Computed values

PdSn (P6/mmm) (on the lattice of AgSn) was studied in LDA (remark: doubtful), where its electronic density of states near the Fermi level (within about 0.2 eV) equals 0.669 states/eV per atom. Ni4PtAl3 (P4/mmm) was studied in LAK, where its electronic density of states near the Fermi level (within about 0.2 eV) equals 0.432 states/eV per atom.